DFT results

Compound, Case, Functional, Remark, Result
amorphous Ga-Zn oxide (Ga:Zn = 2:1), "Ga atom (bonded to 5 O; 3.57 Å from the defect) at an O vacancy (charge +2; the missing O was bonded to 2 Ga and 1 Zn; nearest metals Zn at 1.9 Å, Ga at 1.9 Å, Ga at 3.0 Å, Zn at 3.3 Å and Ga at 3.5 Å)", r2SCAN, such values missed their lab check; a learned potential made the glass, quadrupole interaction constant C_Q of the ⁷¹Ga nucleus 15.8 MHz; asymmetry parameter η of the electric field gradient tensor 0.44
amorphous In-Ga-Zn-O (In:Ga:Zn = 3:2:1), "Ga atom (bonded to 4 O; 3.71 Å from the defect) at interstitial H (charge +1; as a hydroxyl; nearest metals Zn at 2.4 Å, In at 2.6 Å, Zn at 2.8 Å, Ga at 3.2 Å and Ga at 3.4 Å)", r2SCAN, such values missed their lab check; a learned potential made the glass, quadrupole interaction constant C_Q of the ⁷¹Ga nucleus 23.4 MHz; asymmetry parameter η of the electric field gradient tensor 0.81
amorphous In-Ga-Zn-O (In:Ga:Zn = 1:4:1), "Ga atom (neighbours O at 1.89, 1.93, 2.02 and 2.05 Å; H at 1.56 Å; nearest metal Ga at 3.01 Å; 1.56 Å from the defect) at interstitial H (charge -1; as H on metal; nearest metals Ga at 1.6 Å, Zn at 2.7 Å, Ga at 3.1 Å, Ga at 3.2 Å and Zn at 3.3 Å)", HSE06 on r2SCAN geometries, such values missed their lab check; a learned potential made the glass; usually not the lowest form at this charge, quadrupole interaction constant C_Q of the ⁷¹Ga nucleus -32.5 MHz; asymmetry parameter η of the electric field gradient tensor 0.16
amorphous gallium-zinc oxide (1:1 Ga:Zn), "Ga atom (with a share of the trapped electrons; neighbours O at 1.86, 1.87 and 1.89 Å; nearest metal Ga at 2.58 Å; 2.88 Å from the defect) at interstitial H (charge -1; as a hydroxyl; nearest metals Zn at 2.6 Å, Ga at 2.6 Å, Zn at 2.7 Å, Zn at 2.8 Å and Ga at 2.9 Å)", r2SCAN, "such values missed their lab check; a learned potential made the glass; metals trap two of the electrons; the sign means little, as η is near 1", quadrupole interaction constant C_Q of the ⁷¹Ga nucleus 10.1 MHz; asymmetry parameter η of the electric field gradient tensor 0.83
amorphous In-Ga-Zn-O (In:Ga:Zn = 2:1:3), "Ga atom (bonded to 4 O; 2.42 Å from the defect) at interstitial H (charge -1; as a hydroxyl; nearest metals Zn at 2.4 Å, Ga at 2.4 Å, Zn at 2.4 Å, Zn at 2.7 Å and Ga at 3.1 Å)", HSE06 on r2SCAN geometries, "such values missed their lab check; a learned potential made the glass; it may ionize in a larger cell; metals trap two of the electrons, and in HSE06 such forms are almost never as stable as charge +1", quadrupole interaction constant C_Q of the ⁷¹Ga nucleus 25.3 MHz
amorphous indium-gallium oxide (1:5 In:Ga), "Ga atom (bonded to 5 O; 3.12 Å from the defect) at interstitial H (charge -1; as H on metal; nearest metals Ga at 1.6 Å, Ga at 1.7 Å, Ga at 2.7 Å, Ga at 3.1 Å and Ga at 3.1 Å)", r2SCAN, such values missed their lab check; a learned potential made the glass; usually not the lowest form at this charge, quadrupole interaction constant C_Q of the ⁷¹Ga nucleus -14.4 MHz; asymmetry parameter η of the electric field gradient tensor 0.61
amorphous indium-gallium oxide (1:2 In:Ga), "Ga atom (bonded to 5 O; 2.59 Å from the defect) at an O vacancy holding one H (charge -1; as H on metal; the missing O was bonded to 2 Ga; nearest metals Ga at 1.4 Å, Ga at 1.7 Å, Ga at 2.6 Å, In at 2.9 Å and In at 3.5 Å)", HSE06 on r2SCAN geometries, "such values missed their lab check; a learned potential made the glass; metals trap two of the electrons, and in HSE06 such forms are almost never as stable as charge +1", quadrupole interaction constant C_Q of the ⁷¹Ga nucleus 19.6 MHz
amorphous In-Ga-Zn-O (In:Ga:Zn = 2:1:1), "Ga atom (with a share of the trapped electrons; neighbours O at 1.94, 2.04 and 2.04 Å; H at 1.73 Å; nearest metal In at 2.66 Å; 1.53 Å from the defect) at an O vacancy holding one H (charge -1; as H on metal; the missing O was bonded to 1 In, 1 Ga and 1 Zn; nearest metals Ga at 1.5 Å, In at 1.9 Å, Zn at 2.4 Å, Ga at 3.4 Å and Ga at 3.6 Å)", HSE06 on r2SCAN geometries, "such values missed their lab check; a learned potential made the glass; it may ionize in a larger cell; metals trap two of the electrons, and in HSE06 such forms are almost never as stable as charge +1", quadrupole interaction constant C_Q of the ⁷¹Ga nucleus 15.4 MHz; asymmetry parameter η of the electric field gradient tensor 0.74
amorphous In-Ga-Zn-O (In:Ga:Zn = 2:3:1), "Ga atom (bonded to 4 O; 2.73 Å from the defect) at interstitial H (charge -1; as H on metal; nearest metals In at 1.9 Å, In at 2.0 Å, Ga at 2.7 Å, In at 3.1 Å and Zn at 3.2 Å)", HSE06 on r2SCAN geometries, such values missed their lab check; a learned potential made the glass; usually not the lowest form at this charge; includes a lasting rearrangement of the glass, quadrupole interaction constant C_Q of the ⁷¹Ga nucleus 15.9 MHz
amorphous Ga-Zn oxide (Ga:Zn = 1:2), "Ga atom (bonded to 4 O at 1.82 to 1.92 Å) (the lower in coupling of 2 such), defect-free, quenched sample 6", HSE06 on r2SCAN geometries, such values missed their lab check; a learned potential made the glass, quadrupole interaction constant C_Q of the ⁷¹Ga nucleus -14.8 MHz
amorphous gallium-zinc oxide (5:1 Ga:Zn), "Ga atom (bonded to 4 O; 3.34 Å from the defect) at an O vacancy holding two H (charge +2; as one H on metal and a hydroxyl; the missing O was bonded to 3 Ga; nearest metals Ga at 1.8 Å, Ga at 1.8 Å, Ga at 2.5 Å, Ga at 3.3 Å and Ga at 3.4 Å)", HSE06 on r2SCAN geometries, such values missed their lab check; a learned potential made the glass, quadrupole interaction constant C_Q of the ⁷¹Ga nucleus 26.4 MHz
amorphous In-Ga-Zn oxide (In:Ga:Zn = 4:1:1), "Ga atom (bonded to 4 O; 2.94 Å from the defect) at an O vacancy holding one H (charge -1; as H on metal; the missing O was bonded to 2 In, 1 Ga and 1 Zn; nearest metals Zn at 2.0 Å, In at 2.2 Å, In at 2.3 Å, Ga at 2.5 Å and Ga at 3.3 Å)", r2SCAN, "such values missed their lab check; a learned potential made the glass; it may ionize in a larger cell; metals trap two of the electrons, and in HSE06 such forms are almost never as stable as charge +1", quadrupole interaction constant C_Q of the ⁷¹Ga nucleus 14.5 MHz; asymmetry parameter η of the electric field gradient tensor 0.49